Calculated properties

HSE06 predicts that Zr on C's site in C (Fd-3m) (charge +1, spin 1/2, about Cs symmetry, nucleus: C with 4 C at 1.51 to 1.55 Å, 2.25 Å from the atom with the most spin, mean of 2 alike) has an isotropic ¹³C hyperfine coupling a of 9.73 MHz, an axial ¹³C hyperfine coupling b (A∥ = a + 2b) of 2.11 MHz, a net spin on the atom (in its Voronoi cell) of 0.014 electrons, a net s spin on the atom (in its PAW sphere) of 0.002 electrons and a net p spin on the atom (in its PAW sphere) of 0.009 electrons.